We ran r2SCAN+rVV10 on W₂As₃TeSe₃ (space group P312) and found that its ΔHf is -0.26 eV atom⁻¹.

We ran r²SCAN on NaAu₅ (space group P6/mmm) and found that its ΔHf is -0.21 eV atom⁻¹.

We ran r²SCAN on SrAl₄O₆ (space group P-31c) and found that its ΔHf is -3.02 eV atom⁻¹.

In experiments on SiC (β, cubic, F-43m), the formation enthalpy is -65.3 kJ/mol (298 K). When SiC (silicon carbide) (space group Cmc2₁) is calculated with r²SCAN, the ΔHf is -0.16 eV atom⁻¹.